First-principles data

ωB97M-V//ωB97X-D3(BJ) predicts that the gas-phase dissociative electron attachment e⁻ + MgHEt → MgEt⁻ + H (remark: not checked against measurements) has a thermochemical threshold at 0 K of 2.14 eV. DD-PBE0 on r²SCAN+rVV10 geometries gives a coherent, periodic multilayer of rock-salt-type MgO and BeO with layers parallel to (111) (1 and 1 cation planes in turn, stress-free, space group R32) (remark: not checked against measurements; the rock-salt cell is probably only metastable; the structure is a saddle, not a minimum) a calculated electronic band gap of 8.51 eV. harmonic transition-state theory on rev-vdW-DF2 gives the fragmentation of adsorbed Ru(PF3) into one Ru adatom and adsorbed PF3 on Ru(0001) already carrying 9.8 O adatoms per square nanometer (slab cell with a surface area of 1.02 nm²) (remark: this method missed its lab check on clean surfaces' barriers; the barrier may be too high, as the path starts above the reactants' lowest state; the saddle has no imaginary mode on a rigid slab) a log10 kf(200 °C) in s⁻¹ of -0.7, a log10 kf(300 °C) in s⁻¹ of 1.5 and a log10 kf(400 °C) in s⁻¹ of 3.1. scalar-relativistic PBE0 gives a two-atom system of uncharged S and W in free space (lowest-lying state found, measured from the free-atom dissociation limit) (remark: not checked against measurements) a two-body interaction energy at 0.25 Å separation of 10912.6 eV, a two-body interaction energy at 0.3 Å separation of 6948.9 eV, a two-body interaction energy at 0.35 Å separation of 4646.5 eV, a two-body interaction energy at 0.4 Å separation of 3220.9 eV, a two-body interaction energy at 0.45 Å separation of 2273.8 eV and a two-body interaction energy at 0.5 Å separation of 1630.5 eV. r²SCAN with half a core hole predicts that the mean spectrum of 8 random O atoms in amorphous In-Ga-Zn-O (In:Ga:Zn = 3:1:1) (defect-free, melt-quenched sample 1, broadened by 1 eV, energy scale aligned to the experimental peak of ZnO) (remark: such values missed their lab check; a learned potential made the glass) has an O K-edge onset energy (σ = 0.25 Mb) of 531.63 eV, a centroid energy of the O K-edge absorption spectrum between 528 and 548 eV of 538.58 eV, an O K-edge XAS peak position (1st of 3 peaks) of 534.1 eV, an energy of the 2nd of 3 maxima in the oxygen K-edge X-ray absorption spectrum of 537.9 eV and an energy position of peak 3 of 3 in the O K-edge absorption spectrum of 545.8 eV. r²SCAN+rVV10 gives tetragonal P42/nmc ZrO2 with La substituting 12.5% of the cation sites and charge-compensating vacancies on 3.12% of the O sites (epitaxial constraint: polar phase (001), biaxial strain +2%, orientation of lowest energy for this phase, 1 SQS, Zr28La4O62) (remark: the tetragonal cell is distorted, and is tetragonal only on average) an average transverse effective charge Z*T of La of 4.24 e, an average transverse effective charge Z*T of Zr of 5.33 e and an average transverse effective charge Z*T of O of -2.68 e. LC-ωPBE-D3(BJ)/SMD//B3LYP-D4 gives cleavage by H3PO4 in water of the Si–N bond of a corner SiH-NH unit in the silicon nitride cage cluster Si4(NH)6 with its remaining corners capped by H (3 additional explicit water molecules, 1 M etchant, direct pathway without adduct formation) (remark: this method missed its lab check) a reactant-complex free energy at 25 °C, referenced to the free reactants of -15.1 kJ/mol, a free-energy barrier from the separated reactants at 25 °C for forming Si–O and breaking Si–N with 3 H transfers of -0.7 kJ/mol and a Gibbs free energy of the product complex relative to the separated reactants at 25 °C of -124.2 kJ/mol. harmonic transition-state theory on optB88-vdW//rev-vdW-DF2 predicts that the formation of HCl* and Zn* from ZnCl* and H* on Cu(111) (remark: the same calculation in rev-vdW-DF2 missed its lab check on barriers) has a lg(kf/s⁻¹) at 200 °C, site-normalised, unit coverages of -1.1, a lg(kf/s⁻¹) at 300 °C, site-normalised, unit coverages of 1.5, a lg(kf/s⁻¹) at 400 °C, site-normalised, unit coverages of 3.3 and a common logarithm of the rate constant of the back reaction in s⁻¹ per site, at 300 °C and unit coverages of 10.8. r²SCAN+rVV10 predicts that a surface Si atom (bonded to 3 Si, and to O of the adsorbate; 0.4 Å below the adsorbate-free surface's top heavy atom) beside reacted AlMe2(OiPr) (split into C4H10AlO (on Si) and CH3 (on Si)) on clean Si(100)-p(2×2) with buckled dimers (at a coverage of 0.85/nm²) (remark: other products may be lower) has a smallest bonded Si–Si distance of 2.37 Å, a max. Si-Si bond distance of 2.41 Å and a silicon–oxygen bond distance to the adsorbate of 1.81 Å. ωB97M-V/C-PCM//B3LYP-D4 with no outer waters predicts that the displacement of one H2O from [Co(H2O)6]²⁺(aq) by HO2⁻(aq) to form [Co(HO2)(H2O)5]⁺(aq) (ligand, in any protonation state: peroxide) (remark: the same calculation in ωB97M-V/SMD missed its lab check) has a log stability constant (log₁₀ K) at 25 °C of 18.0. r²SCAN-D4/SMD//B3LYP-D4 gives the aqueous cleavage of the Ga-O bond of Ga(OH)2(H2O)-OGa(OH)2(H2O) (a cluster model of Ga2O3) by HCl (3 further explicit waters, etchant at 1 mol/L, its parts already together, a path on which the metal first binds the new group) (remark: this method missed its lab check; includes the metal's uptake of water; the metal may hold too few waters; forms with a further bridge, which can be much lower, were left out) a reactant-complex free energy at 25 °C, referenced to the free reactants of -40.4 kJ/mol, a Gibbs free energy of the first transition state (Ga-Cl bond formation) relative to the separated reactants at 25 °C of -12.3 kJ/mol, an intermediate free energy referenced to the free reactants (bond not yet broken, entering group other than water bonded to the metal, 25 °C) of -46.1 kJ/mol, a Gibbs energy at 25 °C of the second transition state, where the gallium–oxygen bond breaks, referenced to infinitely separated reactants of -19.6 kJ/mol and a Gibbs free energy of the product complex relative to the separated reactants at 25 °C of -32.2 kJ/mol. rev-vdW-DF2 gives the reaction Al(N(CH3)2)2(Me-amd)* → Al(N(CH3)2)2* + Me-amd* on Al-terminated RuAl(100) (Me-amd: N,N'-dimethylacetamidinate) (remark: this method puts whole depositions too far uphill) an energy change of the surface reaction, each species adsorbed on its own of -0.25 eV. ωB97M-V//ωB97X-D3(BJ) predicts that the gas-phase dissociative electron attachment e⁻ + Hf(NH2)(NMe2)2 → Hf(NH2)(NMe2)⁻ + NMe2 (remark: not checked against measurements) has a thermochemical threshold at 0 K of 3.68 eV. transition-state theory on HSE06-D3(BJ)//r²SCAN+rVV10 predicts that the reaction C3H9Si* + H2 → C3H10Si + H* at a full inhibitor layer of (diethylamino)trimethylsilane (bound by SiMe3(NEt2) + H* → SiC3H9* + C4H11N; 2.7 per nm²) on a-Al2O3 (7.2 OH/nm²) (cell footprint 1.11 nm², gas pressure set to 10 Pa) (remark: r2SCAN+rVV10 missed its lab check on layers' densities and losses; one patch of a glass that a learned potential made; the slab has a lower form; with estimated vibrations) has a log10 of the net rate per site in s⁻¹ at 150 °C, ignoring competing reactions of -23.8, a log10 of the net rate per site in s⁻¹ at 250 °C, ignoring competing reactions of -18.8, a log10 of the net rate per site in s⁻¹ at 350 °C, ignoring competing reactions of -15.4 and a log10 of the net rate per site in s⁻¹ at 450 °C, ignoring competing reactions of -12.9. LDA predicts that m-phase HfO2 (P21/c) with a cerium content of 9.38% of all cations (fully relaxed, single Hf29Ce3O64 SQS) (remark: not checked against measurements) has an energy above the polar orthorhombic phase (Pca2_1) of -24.6 meV per formula unit. transition-state theory with Eckart tunneling on PBE0-D3(BJ)//ωB97X-D3(BJ) predicts that the gas-phase reaction Mo(CO)5 + Si(OH)(CH3)(OSiH3)2 → MoH(OSi(CH3)(OSiH3)2)(CO)5 (second reactant: a molecular model of a silanol beside a methyl; surface modeled: a low-k organosilicate) (remark: not checked against measurements) has a log10 of the bimolecular rate constant in cm³/(molecule·s) at 100 °C (high-pressure limit) of -26.4, a log10 of the bimolecular rate constant in cm³/(molecule·s) at 200 °C (high-pressure limit) of -24.4, a log10 of the bimolecular rate constant in cm³/(molecule·s) at 300 °C (high-pressure limit) of -23.0 and a log10 of the bimolecular rate constant in cm³/(molecule·s) at 400 °C (high-pressure limit) of -22.0. LDA predicts that wurtzite AlN with 2.08% B on the cation sublattice (0 GPa, Al47BN48 quasirandom supercell, single configuration, one polar domain) (remark: not checked against measurements) has a second-order elastic constant C11 of 400 GPa, a second-order elastic constant C12 of 145 GPa, a second-order elastic constant C13 of 114 GPa, a second-order elastic constant C33 of 374 GPa and a second-order elastic constant C44 of 117 GPa. HSE06 predicts that interstitial O in amorphous Ga-Zn oxide (Ga:Zn = 2:1) (at a site where it rests at charge 0 as a peroxide ion, with O bonded to Ga at 1.90 Å, Zn at 2.15 Å, Zn at 2.31 Å, and O bonded to Zn at 2.01 Å, Zn at 2.04 Å) (remark: a learned potential made the glass; not checked against measurements, and a related check on crystals missed; a single hole may be bound too weakly; one site in one model) has an effective correlation energy U_eff of -0.18 eV. r²SCAN-D4//ωB97X-D3(BJ) predicts that the splitting of a free SiCl(OH)3 molecule into neutral Si(OH)3 and Cl fragments (remark: not checked against measurements) has a bond strength (BDE, 0 K) of 4.95 eV. r²SCAN+rVV10 predicts that polar orthorhombic (Pca21) Hf0.5Zr0.5O2 with Nb on 12.5% of the cation sites and N on 6.25% of the anion sites (stress-free, one quasi-random Hf14Zr14Nb4O60N4 cell, uniform polarization reversal through the tetragonal structure) (remark: the tetragonal structure is distorted) has an average anion displacement relative to the cations of 0.574 Å and an effective anion charge averaged over the switching path of -1.97 e. r²SCAN+rVV10 gives isolated Mo atom on substrate-free 1H-WS2 single layer with a same-side S vacancy pair on nearest-neighbour sites of the upper face (TS for passing through the sheet) an E_def(sheet) of 6.18 eV. r²SCAN + Boltzmann transport with a constant relaxation time predicts that SnRhY [P-62m] (relaxed using the r2SCAN functional) (remark: this method missed its lab check on Hall coefficients for a constant mean free path; a component's sign depends on the scattering that is assumed; so anisotropic that a polycrystal's value can lie far from the mean) has an ordinary Hall effect (OHE) coefficient in a weak a-axis magnetic field at 295 K (negative for electrons) of 1.26 ×10⁻¹⁰ m³/C, a low-field ordinary Hall coefficient RH at 295 K for B ∥ c of 13.0 ×10⁻¹⁰ m³/C and an ordinary ⟨RH⟩ (295 K, B → 0, orientation average) of 5.18 ×10⁻¹⁰ m³/C. r²SCAN+rVV10 gives Ru on Al's site in In3AlAs4 [P-43m] (an ordered alloy) (remark: the spin is unsure) a N_unpaired (q = +1) of 0.0, a N_unpaired (q = 0) of 1 and a μ_Ru in the PAW sphere at defect charge state q = 0 of 0.54 μB. rev-vdW-DF2//r²SCAN+rVV10 gives the reaction Cl(g) → Cl(surface) on clean Al(111) surface after uptake of 14.5 Cl atoms/nm² (0.83 nm² slab cell) (remark: r2SCAN+rVV10 missed its lab check; a rebuilt layer, which a real surface needn't reach) an average reaction energy from zero to this coverage of -3.59 eV.